Calculated properties

Nb₄Ba₃O₁₂ in Im3̄m | r²SCAN | crystal density: 6.09 g/cm3 | decomposition energy (negative if stable): 11 meV atom⁻¹ | E_coh per atom: 6.58 eV atom⁻¹ | Fermi-level density of states: 0.19 per eV per atom
Mn₃K₂S₄ in C2/m | r²SCAN+rVV10 | net magnetization: 0.0 μB per atom
Pu₂CaO₆ in C2/c | r²SCAN | mean atomic volume: 13 Å^3/atom
AgCoS2 in P63/mmc | HSE | calculated minimum direct energy gap: 2.24 eV